crystal; space group; case; theory; remark; result
additional O atom in a-Mo₂C; -; one simulation box, energy maximum along the lowest-barrier percolating route, surrounded by Mo at 1.94, 1.94 and 2.01 Å, before zero-point correction; PBEsol on rescaled r2SCAN geometries; "not checked against measurements; for H in metallic glasses such barriers are mostly above the measured ones; a learned potential made the glass"; "activation energy for permeation per atom relative to triplet O₂ gas -0.15 eV; diffusion energy barrier 2.58 eV"
the reaction NHNH* → NHN* + H* on Ir(211); -; -; r2SCAN+rVV10//rev-vdW-DF2; the same calculation in rev-vdW-DF2 missed its lab check; "activation energy from the adsorbed reactant 1.19 eV; E_TS relative to the gas-phase reactant -2.11 eV"
amorphous InGaZnO_x (In/Ga/Zn molar ratio 2/2/1); -; In atom (bonded to 6 O at 2.10 to 2.33 Å), sample 3, generated by quenching, no defect introduced; r²SCAN; "such values missed their lab check, which had only other elements; a learned potential made the glass"; "QCC C_Q for In-115 -151 MHz; EFG tensor asymmetry 0.83"
Mo(110) (clean surface); -; ordered monolayer of the phosphonic acid C12H11O3P (R-PO(OH)2 → RPO3H* + ½ H2, R = biphenyl-4-yl); rev-vdW-DF2; "not checked against measurements; a small difference, which magnifies errors"; "ΔE per added molecule (3.58 → 4.09 molecules/nm², ΔE < 0 favorable) -3.5 eV; ΔE per added molecule (4.09 → 4.77 molecules/nm², ΔE < 0 favorable) -5.1 eV"
β-Ga2O3; C2/m; Nb on Ga's site, octahedral Ga site, charge +2, no free-carrier scattering, averaged over directions; HSE06 (partly with r2SCAN force constants) + T-matrix and Boltzmann transport; "the same calculation in r2SCAN missed its lab check on dopants that give free carriers; the defect's scattering is probably a little low"; "defect concentration for a 10% reduction in lattice thermal conductivity at 300 K 4.9e+19 cm^-3; defect concentration for a 50% reduction in lattice thermal conductivity at 300 K 8.7e+20 cm^-3"
TiSi; Pnma; interstitial Si; r2SCAN + transition-state theory with r2SCAN vibrations; this method missed its lab check on diffusion in compounds; log10(D_defect,a / cm² s⁻¹) at 300 °C -8.3
monoclinic HfO₂(1̄11) hydroxylated to 2.3 bridged and 2.3 terminal OH groups/nm²; -; "N atom (bonded to 2 C and Hf; accepting an H bond from O) of intact adsorbed Hf(NEtMe)4, θ = 0.76 nm⁻²"; PBEsol ΔSCF on r2SCAN+rVV10 geometries; not checked against measurements; binding-energy offset of the N 1s photoemission line from that of N bonded to one Hf and 2 C in Hf(NMeEt)4 gas -0.18 eV
bare (0001) face of ruthenium; -; full inhibitor layer of thiophene (bound by thiophene → C4H4S*), 1.57 nm² periodic slab, molecular surface concentration 2.5 nm⁻²; rev-vdW-DF2//r2SCAN+rVV10; "r2SCAN+rVV10 missed its lab check on layers' densities and losses; a denser layer of further products may form"; "average energy change of the reaction per molecule -3.34 eV; reaction energy for refilling the vacancy left by the most weakly bound molecule -2.35 eV"